intermetallic CoPt5 (space group P-62m) / PBEsol+DMFT / largest screened d-shell local moment in the paramagnetic phase: 1.670 μB / max. d-shell μ_inst: 1.950 μB / quasiparticle mass enhancement 1/Z: 2.061
intermetallic TiTaWAl (space group F-43m) / PBEsol+DMFT / largest screened d-shell local moment in the paramagnetic phase: 0.085 μB / max. d-shell μ_inst: 1.591 μB / quasiparticle mass enhancement 1/Z: 1.042
intermetallic VMn2Ga (space group P4/mmm) / PBEsol+DMFT / largest screened d-shell local moment in the paramagnetic phase: 1.721 μB / max. d-shell μ_inst: 2.593 μB / quasiparticle mass enhancement 1/Z: 3.583
intermetallic Hf2Mo (space group C2/m) / PBEsol+DMFT / largest screened d-shell local moment in the paramagnetic phase: 0.149 μB / max. d-shell μ_inst: 1.722 μB / quasiparticle mass enhancement 1/Z: 1.047
VWCN (space group P3m1), uniaxially strained by -0.8% along [11-20] / PBEsol+DMFT / largest screened d-shell local moment in the paramagnetic phase: 0.082 μB / max. d-shell μ_inst: 1.730 μB / quasiparticle mass enhancement 1/Z: 1.182
cobalt monoboride (space group P63/mmc) / PBEsol+DMFT / largest screened d-shell local moment in the paramagnetic phase: 0.050 μB / max. d-shell μ_inst: 1.398 μB / quasiparticle mass enhancement 1/Z: 1.222
bismuth copper oxide (BiCuO4) (space group Cmmm) / PBEsol+DMFT / largest screened d-shell local moment in the paramagnetic phase: 0.329 μB / max. d-shell μ_inst: 0.988 μB / quasiparticle mass enhancement 1/Z: 1.522
MnCoNiCd (space group F-43m) / PBEsol+DMFT / largest screened d-shell local moment in the paramagnetic phase: 3.615 μB / max. d-shell μ_inst: 3.746 μB
intermetallic Sc2NiAg (space group P4/mmm) / PBEsol+DMFT / largest screened d-shell local moment in the paramagnetic phase: 0.058 μB / max. d-shell μ_inst: 1.028 μB / quasiparticle mass enhancement 1/Z: 1.084
copper iron diselenide (space group P-4m2) / PBEsol+DMFT (remark: not the ground state) / largest screened d-shell local moment in the paramagnetic phase: 2.869 μB / max. d-shell μ_inst: 3.046 μB
MnRuBi4 (space group P2/m) / PBEsol+DMFT (remark: not the ground state) / largest screened d-shell local moment in the paramagnetic phase: 2.874 μB / max. d-shell μ_inst: 3.155 μB
strontium iron iridium phosphide (SrFeIrP2) (space group I-4m2) / PBEsol+DMFT / largest screened d-shell local moment in the paramagnetic phase: 0.187 μB / max. d-shell μ_inst: 1.698 μB / quasiparticle mass enhancement 1/Z: 1.178
Ni2CoGa (space group F-43m) / PBEsol+DMFT / largest screened d-shell local moment in the paramagnetic phase: 0.762 μB / max. d-shell μ_inst: 1.534 μB / quasiparticle mass enhancement 1/Z: 2.335
AlNiP (space group P63/mmc), on the lattice of MgNiP / PBEsol+DMFT / largest screened d-shell local moment in the paramagnetic phase: 0.054 μB / max. d-shell μ_inst: 0.980 μB / quasiparticle mass enhancement 1/Z: 1.141
CaNbNO2 (space group P4mm) / PBEsol+DMFT / largest screened d-shell local moment in the paramagnetic phase: 0.053 μB / max. d-shell μ_inst: 1.452 μB
CaTiIr2 (space group P4/mmm) / PBEsol+DMFT / largest screened d-shell local moment in the paramagnetic phase: 0.054 μB / max. d-shell μ_inst: 1.532 μB / quasiparticle mass enhancement 1/Z: 1.029